First-principles data

[r²SCAN] (0001) C14 Os2Ho surface: surface energy σ = 2.29 J/m²
[r²SCAN] (1 0 3) tetragonal tantalum iron boride TaFe2B2 surface in I4/mmm, #139: surface energy σ = 2.98 J/m²
[r²SCAN] monoclinic ZnAg2SiTe3S in Cm, #8: magnetic moment = 0.00 μB/atom
[r²SCAN] NdNi2In in Pmma: enthalpy of formation = -0.43 eV per atom
[r²SCAN] tetragonal Mg-Au-Hg compound Mg4AuHg3 in P4/mmm, #123: bulk modulus = 63 GPa
[r²SCAN+rVV10] monoclinic K2SeHBr in P2_1/m, #11: enthalpy of formation = -1.28 eV per atom
[r²SCAN] hexagonal Mn4Sb3Te in P-6m2, #187: bulk modulus = 54 GPa
[HSE06, as a correction to r²SCAN+rVV10] La3Si6N11 in P4bm, (110) surface (remark: a learned potential puts a cut that couldn't be used 0.34 J/m² lower): ionisation energy (IE) of the most stable crystal face calculated with HSE06 = 3.86 eV, depth of the HSE06 conduction band minimum below the vacuum level = -0.41 eV